BiSb₃Te₆, 2D form | GGA-PBE | lattice constant a 4.323 Å | lattice constant b 24.47 Å | mean distance to the nearest neighbour 2.871 Å | height between the outermost atoms 4.205 Å